triclinic NH₄NiMoSe₄ (space group P1, no. 1) by r²SCAN+rVV10 shifted to the HSE06 gap => static refractive index n(0) 3.06, clamped-ion dielectric permittivity ε(∞) 9.35, refractive index n (λ = 589 nm) 2.63, optical birefringence (λ → ∞) 0.548, Δn(589 nm) 0.504, photon energy at which the direct absorption coefficient reaches 1 μm⁻¹ 1.44 eV
orthorhombic Ba₂BiScTi₂O₉ (space group Cmmm, no. 65) by r²SCAN shifted to the HSE06 gap + spin-orbit coupling => static refractive index n(0) 2.42, clamped-ion dielectric permittivity ε(∞) 5.88, refractive index n (λ = 589 nm) 2.56, optical birefringence (λ → ∞) 0.028, Δn(589 nm) 0.031, reciprocal dispersive power 12
monoclinic FrSb₂ (space group C2/m, no. 12) by r²SCAN+rVV10 shifted to the HSE06 gap => static refractive index n(0) 2.93, clamped-ion dielectric permittivity ε(∞) 8.61, refractive index n (λ = 589 nm) 3.87, optical birefringence (λ → ∞) 0.554, Δn(589 nm) 1.602, photon energy at which the direct absorption coefficient reaches 1 μm⁻¹ 1.40 eV
rhombohedral NH₄NaS (space group R-3m, no. 166) by r²SCAN+rVV10 shifted to the HSE06 gap => static refractive index n(0) 1.77, clamped-ion dielectric permittivity ε(∞) 3.15, refractive index n (λ = 589 nm) 1.82, optical birefringence (λ → ∞) 0.017, Δn(589 nm) 0.017, reciprocal dispersive power 23
C11H16N2O2S (space group P-1) by r²SCAN+rVV10 shifted to the HSE06 gap => static refractive index n(0) 1.72, clamped-ion dielectric permittivity ε(∞) 2.97, refractive index n (λ = 589 nm) 1.76, optical birefringence (λ → ∞) 0.211, Δn(589 nm) 0.242, reciprocal dispersive power 29
monoclinic NaGeVS₃ (space group P2₁/m, no. 11) by r²SCAN+rVV10 shifted to the HSE06 gap => static refractive index n(0) 2.98, clamped-ion dielectric permittivity ε(∞) 8.88, refractive index n (λ = 589 nm) 3.02, optical birefringence (λ → ∞) 0.657, Δn(589 nm) 1.352, photon energy at which the direct absorption coefficient reaches 1 μm⁻¹ 1.18 eV
BiF3 (space group P63/mmc) by r²SCAN shifted to the HSE06 gap + spin-orbit coupling => static refractive index n(0) 1.93, clamped-ion dielectric permittivity ε(∞) 3.74, refractive index n (λ = 589 nm) 1.98, optical birefringence (λ → ∞) 0.038, Δn(589 nm) 0.044, reciprocal dispersive power 31; vs experiment: BiF3 (cubic, Fm-3m): refractive index 1.74 (at 589 nm)
triclinic C₁₄H₁₆N₂O₃ (space group P-1, no. 2) by r²SCAN+rVV10 shifted to the HSE06 gap => static refractive index n(0) 1.78, clamped-ion dielectric permittivity ε(∞) 3.15, refractive index n (λ = 589 nm) 1.84, optical birefringence (λ → ∞) 0.366, Δn(589 nm) 0.447, reciprocal dispersive power 15
orthorhombic Rb₃FeS₃ (space group Cmce, no. 64) by r²SCAN+rVV10 shifted to the HSE06 gap => static refractive index n(0) 1.98, clamped-ion dielectric permittivity ε(∞) 3.92, refractive index n (λ = 589 nm) 2.10, optical birefringence (λ → ∞) 0.105, Δn(589 nm) 0.150, reciprocal dispersive power 8.1
triclinic Ca₂Fe(PO₄)₂·2H₂O (space group P-1, no. 2) by r²SCAN+U shifted to the HSE06 gap => static refractive index n(0) 1.68, clamped-ion dielectric permittivity ε(∞) 2.81, refractive index n (λ = 589 nm) 1.69, optical birefringence (λ → ∞) 0.025, Δn(589 nm) 0.026, reciprocal dispersive power 66
rhombohedral ScWN₃ (space group R3c, no. 161) by r²SCAN shifted to the HSE06 gap => static refractive index n(0) 3.21, clamped-ion dielectric permittivity ε(∞) 10.3, refractive index n (λ = 589 nm) 3.68, optical birefringence (λ → ∞) 0.457, Δn(589 nm) 0.662, photon energy at which the direct absorption coefficient reaches 1 μm⁻¹ 2.52 eV
C16H12Cl2O2 (space group P-1) by r²SCAN+rVV10 shifted to the HSE06 gap => static refractive index n(0) 1.78, clamped-ion dielectric permittivity ε(∞) 3.19, refractive index n (λ = 589 nm) 1.82, optical birefringence (λ → ∞) 0.213, Δn(589 nm) 0.242, reciprocal dispersive power 26
triclinic DyPSe₄ (space group P-1, no. 2) by r²SCAN+rVV10 shifted to the HSE06 gap => static refractive index n(0) 2.54, clamped-ion dielectric permittivity ε(∞) 6.46, refractive index n (λ = 589 nm) 2.77, optical birefringence (λ → ∞) 0.208, Δn(589 nm) 0.261, photon energy at which the direct absorption coefficient reaches 1 μm⁻¹ 2.41 eV
trigonal Ba₃Sr₂Ca₄Mg₃Si₆O₂₄ (space group P3, no. 143) by r²SCAN shifted to the HSE06 gap => static refractive index n(0) 1.74, clamped-ion dielectric permittivity ε(∞) 3.04, refractive index n (λ = 589 nm) 1.76, optical birefringence (λ → ∞) 0.031, Δn(589 nm) 0.032, reciprocal dispersive power 61
triclinic NpH₄I₅ (space group P1, no. 1) by r²SCAN+rVV10 shifted to the HSE06 gap => static refractive index n(0) 2.30, clamped-ion dielectric permittivity ε(∞) 5.30, refractive index n (λ = 589 nm) 2.37, optical birefringence (λ → ∞) 0.829, Δn(589 nm) 1.220, photon energy at which the direct absorption coefficient reaches 1 μm⁻¹ 1.85 eV
C9H9N5O3 (space group Cc) by r²SCAN+rVV10 shifted to the HSE06 gap => static refractive index n(0) 1.74, clamped-ion dielectric permittivity ε(∞) 3.02, refractive index n (λ = 589 nm) 1.79, optical birefringence (λ → ∞) 0.274, Δn(589 nm) 0.320, reciprocal dispersive power 20
cubic BaSrAgBi (space group F-43m, no. 216) by r²SCAN+rVV10 shifted to the HSE06 gap => static refractive index n(0) 5.59, clamped-ion dielectric permittivity ε(∞) 31.3, refractive index n (λ = 589 nm) 3.12, photon energy at which the direct absorption coefficient reaches 1 μm⁻¹ 0.71 eV, calculated optical absorption onset relative to E_g 0.48 eV, photon energy at which the direct absorption coefficient reaches 10 μm⁻¹ 0.71 eV
tetragonal AcAgOSe (space group P4/nmm, no. 129) by r²SCAN shifted to the HSE06 gap => static refractive index n(0) 2.50, clamped-ion dielectric permittivity ε(∞) 6.23, refractive index n (λ = 589 nm) 2.73, optical birefringence (λ → ∞) 0.005, Δn(589 nm) 0.080, photon energy at which the direct absorption coefficient reaches 1 μm⁻¹ 1.99 eV
CsCl-type CsF (space group Pm-3m) by r²SCAN shifted to the HSE06 gap => static refractive index n(0) 1.58, clamped-ion dielectric permittivity ε(∞) 2.51, refractive index n (λ = 589 nm) 1.60, reciprocal dispersive power 76, photon energy at which the direct absorption coefficient reaches 1 μm⁻¹ 8.28 eV, calculated optical absorption onset relative to E_g 0.29 eV; vs experiment: CsF (Fm-3m): refractive index 1.484 (at 589 nm), electronic permittivity 2.16
tetragonal Cu₂ZnZrS₄ (space group I-42m, no. 121) by r²SCAN shifted to the HSE06 gap => static refractive index n(0) 2.70, clamped-ion dielectric permittivity ε(∞) 7.30, refractive index n (λ = 589 nm) 3.02, optical birefringence (λ → ∞) 0.074, Δn(589 nm) 0.120, photon energy at which the direct absorption coefficient reaches 1 μm⁻¹ 2.43 eV
triclinic InPO₄·H₂O (space group P-1, no. 2) by r²SCAN shifted to the HSE06 gap => static refractive index n(0) 1.65, clamped-ion dielectric permittivity ε(∞) 2.73, refractive index n (λ = 589 nm) 1.67, optical birefringence (λ → ∞) 0.025, Δn(589 nm) 0.025, reciprocal dispersive power 68
monoclinic K₃Bi₂(PO₄)₃ (space group C2/c, no. 15) by r²SCAN shifted to the HSE06 gap + spin-orbit coupling => static refractive index n(0) 1.82, clamped-ion dielectric permittivity ε(∞) 3.30, refractive index n (λ = 589 nm) 1.85, optical birefringence (λ → ∞) 0.017, Δn(589 nm) 0.018, reciprocal dispersive power 30
triclinic Bi₂FeTiO₆ (space group P1, no. 1) by r²SCAN+U shifted to the HSE06 gap => static refractive index n(0) 2.47, clamped-ion dielectric permittivity ε(∞) 6.08, refractive index n (λ = 589 nm) 2.62, optical birefringence (λ → ∞) 0.102, Δn(589 nm) 0.134, photon energy at which the direct absorption coefficient reaches 1 μm⁻¹ 2.52 eV
rhombohedral PbHgS₂ (space group R-3m, no. 166) by r²SCAN+rVV10 shifted to the HSE06 gap => static refractive index n(0) 2.55, clamped-ion dielectric permittivity ε(∞) 6.52, refractive index n (λ = 589 nm) 2.83, optical birefringence (λ → ∞) 0.497, Δn(589 nm) 0.629, photon energy at which the direct absorption coefficient reaches 1 μm⁻¹ 2.72 eV
Gd2O2(SeO4) (space group I-42m) by r²SCAN shifted to the HSE06 gap => static refractive index n(0) 1.88, clamped-ion dielectric permittivity ε(∞) 3.55, refractive index n (λ = 589 nm) 1.91, optical birefringence (λ → ∞) 0.020, Δn(589 nm) 0.022, reciprocal dispersive power 46
Cs2PoBr2Cl4 (space group I4/mmm) by r²SCAN+rVV10 shifted to the HSE06 gap => static refractive index n(0) 1.99, clamped-ion dielectric permittivity ε(∞) 3.97, refractive index n (λ = 589 nm) 2.08, optical birefringence (λ → ∞) 0.118, Δn(589 nm) 0.163, reciprocal dispersive power 14
monoclinic PSe (space group P2₁/c, no. 14) by r²SCAN+rVV10 shifted to the HSE06 gap => static refractive index n(0) 2.61, clamped-ion dielectric permittivity ε(∞) 6.79, refractive index n (λ = 589 nm) 2.81, optical birefringence (λ → ∞) 0.286, Δn(589 nm) 0.376, reciprocal dispersive power 9.1
double perovskite LiSm₂IrO₆ by r²SCAN shifted to the HSE06 gap => static refractive index n(0) 2.55, clamped-ion dielectric permittivity ε(∞) 6.49, refractive index n (λ = 589 nm) 2.32, optical birefringence (λ → ∞) 0.234, Δn(589 nm) 0.920, photon energy at which the direct absorption coefficient reaches 1 μm⁻¹ 1.60 eV
trigonal LaIn(PO₄)₂ (space group P-3, no. 147) by r²SCAN shifted to the HSE06 gap => static refractive index n(0) 1.71, clamped-ion dielectric permittivity ε(∞) 2.93, refractive index n (λ = 589 nm) 1.73, optical birefringence (λ → ∞) 0.036, Δn(589 nm) 0.037, reciprocal dispersive power 64
monoclinic Ba₃SrPa₂O₉ (space group C2, no. 5) by r²SCAN shifted to the HSE06 gap => static refractive index n(0) 1.92, clamped-ion dielectric permittivity ε(∞) 3.69, refractive index n (λ = 589 nm) 1.95, optical birefringence (λ → ∞) 0.020, Δn(589 nm) 0.021, reciprocal dispersive power 42
orthorhombic KPbCl₃ (space group Cmcm, no. 63) by r²SCAN shifted to the HSE06 gap + spin-orbit coupling => static refractive index n(0) 1.91, clamped-ion dielectric permittivity ε(∞) 3.66, refractive index n (λ = 589 nm) 1.98, optical birefringence (λ → ∞) 0.019, Δn(589 nm) 0.032, reciprocal dispersive power 17
Tl3PaTe4 (space group Cmmm) by r²SCAN+rVV10 shifted to the HSE06 gap => static refractive index n(0) 3.26, clamped-ion dielectric permittivity ε(∞) 10.6, refractive index n (λ = 589 nm) 3.74, optical birefringence (λ → ∞) 0.174, Δn(589 nm) 0.576, photon energy at which the direct absorption coefficient reaches 1 μm⁻¹ 1.18 eV